Calculated properties

| Compound | Space group | Functional | Remark | Bulk modulus [GPa] |
|---|---|---|---|---|
| CGeSi3 | R3m | PET-OMat-S (machine-learned potential) | - | 98 |
| CaSnSeO6 | P312 | HSE06 | - | 113 |
| Mg2Ga2Se3Te2 | P-3m1 | rev-vdW-DF2 | - | 34 |
| KLiCdO2 | P3m1 | PET-MAD-S 1.6 (machine-learned potential) | - | 64 |
| MnCo2Pt | P4/mmm | PBEsol | - | 213 |
| Zr3C2N | I4/mmm | SevenNet-l3i5 (machine-learned potential) | - | 236 |
| LaMgNi2Ga2 | P-3m1 | PBEsol | - | 92 |
| RhPdZnGa | F-43m | MACE-MPA-0 (machine-learned potential) | - | 160 |
| Rb2AuCl | Fm-3m | PBEsol | - | 17 |
| CrB-type ZrPd | - | r²SCAN | - | 148 |
| Mg2GeSe4 | I-42m | PET-OMat-S (machine-learned potential) | - | 26 |
| ZnH2CdO2Cl2 | P3m1 | PBEsol | - | 42 |
| CaSc2O4 (calcium scandate) | Fd-3m | rigid-ion Morse (force field) | - | 150 |
| Mo2GeSi3 | Cm | MACE-MPA-0 (machine-learned potential) | - | 224 |
| CuGaAl | F-43m | PBEsol | - | 101 |
| ZnHg3S4 | R3m | PBEsol | - | 63 |
| Y3As2Bi | P-3m1 | HSE06 | - | 73 |
| ZrMoS4 | Pm | GFN1-xTB (tight binding) | doubtful: it relaxed to a cell whose proportions differ from the given one's by over 8% | 51 |
| SrHfPt | P4/nmm | SevenNet-l3i5 (machine-learned potential) | - | 59 |
| Mg5PdIn | P4/mmm | PET-OMat-S (machine-learned potential) | - | 49 |
| V2Pd | Fd-3m | PBEsol | - | 196 |
| Sr8IrRu3 | Pm-3m | HSE06 | - | 35 |
| RbCO3 | R-3c | HISS | - | 15 |
| GaVO4 (gallium vanadate) | I-4 | PBEsol | - | 9 |
| SrPt3Si2 | P6/mmm | PBEsol | - | 158 |
| YFe2Ga2C | P4/mmm | PBEsol | - | 170 |
| HfIn2 | P4/mmm | PET-MAD-S 1.6 (machine-learned potential) | - | 75 |
| BaFeRhP2 | I-4m2 | PBEsol | - | 99 |
| Pb2GeSiTe8 | C2/m | MACE-MPA-0 (machine-learned potential) | - | 28 |
| CoIr3Sb4TeSe3 | R3 | PBEsol | - | 136 |
| SrMgSi4 | P6/mmm | PET-MAD-S 1.6 (machine-learned potential) | - | 48 |
| Al2Ga2TeSe2S | Pm | PET-MAD-S 1.6+D3(BJ) (machine-learned potential) | - | 29 |